Task: estimate the MS-B86bl result for CsK4CuO2S (space group P4/mmm).
Answer: average volume per atom 30.4 Å³ per atom

Task: estimate the PET-OMAD-S (machine-learned potential) result for LuScIn2N4 (space group P2/m).
Answer: average volume per atom 12.3 Å³ per atom

Q: What does r2SCAN meta-GGA give for Ta5In3 (space group Cmmm, no. 65)?
A: The average volume per atom is 19.0 Å³ per atom.

Task: estimate the HSEsol result for CaRu2GeAs (space group I4mm, no. 107).
Answer: average volume per atom 17.4 Å³ per atom

Task: estimate the MACE-MPA-0 (machine-learned potential) result for VMo3N4 (space group P-3m1, no. 164).
Answer: average volume per atom 9.7 Å³ per atom

Task: estimate the HSE06 hybrid DFT result for TaMo3 (space group Immm).
Answer: average volume per atom 15.9 Å³ per atom

Q: What does vdW-DF give for Ag2Cu3Al2 (space group C2/m)?
A: The average volume per atom is 15.4 Å³ per atom.

Task: estimate the optB88-vdW result for Y2AgF8 (space group C2/m).
Answer: average volume per atom 14.6 Å³ per atom

Q: What does SevenNet-l3i5 (machine-learned potential) give for PbSnSTe (space group C2/m, no. 12)?
A: The average volume per atom is 29.6 Å³ per atom.

Task: estimate the DFT (PBEsol) result for Fr2ZnF5 (space group P4/mmm, no. 123) (ε_[110] = -2%, uniaxial).
Answer: average volume per atom 22.1 Å³ per atom

Task: estimate the DFT (PBEsol) result for Pt3Pd3Ag3In2Si (space group Cmm2, no. 35).
Answer: average volume per atom 15.9 Å³ per atom

Q: What does DFT (PBEsol) give for WMoSn (space group I4/mmm) (-1% biaxial strain in the (001) plane)?
A: The average volume per atom is 18.2 Å³ per atom.